transition-state theory on rev-vdW-DF2//r²SCAN+rVV10 run on a-SiO2 (4.1 OH/nm²), reaction Ru(PhEt)(Et-chd) → Ru(PhEt)* + Et-chd (Ru(PhEt)(Et-chd) = (1-ethyl-1,4-cyclohexadiene)(ethylbenzene)ruthenium) at a full inhibitor layer of acetic acid (bound by AcOH + OH* → C2H3O2* + H2O; 3.4 per nm²), less one molecule per cell,, A = 1.45 nm², P = 10 Pa (remark: not checked against measurements; crowded by its periodic images; from a constrained structure, not a true saddle; one patch of a glass that a learned potential made; the constraint may raise the top; the slab has a lower form; the true top may be higher; with estimated vibrations) finished: Arrhenius activation energy of the reaction from the adsorbed state (250 °C) = 2.63 eV, log10 of the rate constant of the reaction from the adsorbed state in s⁻¹ (250 °C) = -12.2